GGA-PBEsol gives a random distribution of Al on the Ir sublattice of cubic IrAl (space group Pm-3m) (2.8 per 100 lattice sites, or 6% of the Ir sites) a closest Ir···Ir contact of 2.96 Å, a minimum interatomic distance r_min for Ir-Al pairs of 2.53 Å and a closest Al···Al contact of 2.61 Å.